Simulation summary

[PET-OMat-S (machine-learned potential)] HgCs2Br (space group Cmcm): Hill shear modulus = 2.93 GPa, Young's modulus E in the Hill approximation = 7.64 GPa, ν_H = 0.304, v_L (polycrystal) = 1.565 km/s, polycrystalline shear wave velocity = 0.831 km/s, Debye temperature (elastic) = 73.38 K